Simulation summary

* CuPt-ordered In0.5Ga0.5Sb, uniaxial strain ∥ [0001]: -1.2%: DFT-PBE mean lateral strain ε_lat 0.280 %
* tetragonal ordered Si0.5Ge0.5O2 [I41md], uniaxial strain ∥ [001]: -1%: DFT-PBEsol mean lateral strain ε_lat 0.343 %
* InGaAsSb [R3m], -0.75% uniaxial strain along [11-20]: DFT-PBEsol mean lateral strain ε_lat 0.203 %
* tetragonal VTiCN [P4/mmm], uniaxial strain ∥ [001]: -1%: DFT-PBEsol mean lateral strain ε_lat 0.200 %
* trigonal ScIn3O6 [P-3m1], uniaxial strain ∥ [11-20]: -0.8%: DFT-PBE mean lateral strain ε_lat 0.317 %
* rhombohedral Sc2InAlN4 [R-3m], uniaxial strain ∥ [0001]: -2%: DFT-PBEsol mean lateral strain ε_lat 0.406 %
* rhombohedral ScIn2GaO6 [R3], uniaxial strain ∥ [11-20]: -1.6%: DFT (LDA) mean lateral strain ε_lat 0.595 %
* tetragonal tungstic oxide [P4/ncc], uniaxial strain ∥ [110]: -3%: DFT-PBEsol mean lateral strain ε_lat -0.443 %
* Pb2CuWO6 [I4/m], +3% uniaxial strain along [001]: DFT-PBEsol mean lateral strain ε_lat -0.777 %
* tetragonal Ni2CuAl3 [P4mm], uniaxial strain ∥ [001]: +0.8%: DFT-PBEsol mean lateral strain ε_lat -0.278 %
* alpha-elemental boron [R-3m], uniaxial strain ∥ [1-100]: +0.75%: DFT-r2SCAN mean lateral strain ε_lat -0.104 %
* RbCa4AsO3 [P-6m2], +1.6% uniaxial strain along [0001]: DFT-PBE mean lateral strain ε_lat -0.147 %